With rev-vdW-DF2//r2SCAN+rVV10, we obtain for the reaction SbCl3(g) → SbCl2* + Cl* (dissociative adsorption; SbCl2 goes to the Si rest atom and Cl to the Si adatom) at an adatom and the nearest rest atom (bare Si and bare Si) on clean Si(111)-2×2 with adatoms (1.54 nm² cell) (remark: r2SCAN+rVV10 missed its lab check on barriers) a surface reaction barrier from the adsorbed reactant, E_act of -0.04 eV, a transition state energy with respect to the isolated reactants of -0.85 eV and an overall activation energy, largest rise from any state to a later one of 0.00 eV. With ωB97M-V//r2SCAN+rVV10 with a CCSD(T) cluster correction, we obtain for the reaction O-H* + Sb(NMe2)3 → O-Sb(NMe2)2* + HNMe2 (first ligand exchange) on alpha-cristobalite SiO2 (101) surface, single silanol coverage 4.9 /nm² (1.63 nm² supercell) (remark: r2SCAN+rVV10 missed its lab check on barriers; a barrierless path may exist) a surface reaction barrier from the adsorbed reactant, E_act of 0.20 eV, a transition state energy with respect to the isolated reactants of -0.85 eV, a backward barrier from an intermediate of 0.27 eV and an energetic span of the reaction path, desorption included (largest rise from any state to a later one) of 0.20 eV. Calculations on the etch step (*Ge)GeCl3 → *GeCl + GeCl2(g) (GeCl2 leaving; once the site has reacted with 2 HCl) on Ge(111) surface with each topmost Ge atom bonded to one H atom (cell area 1.25 nm²) with HSE06-D3(BJ)//r2SCAN+rVV10 (remark: r2SCAN+rVV10 missed its lab check on barriers) yield an activation energy barrier of 1.02 eV and an overall reaction barrier, taken as the greatest climb from any state to a later one on the energy profile including desorption of 1.09 eV.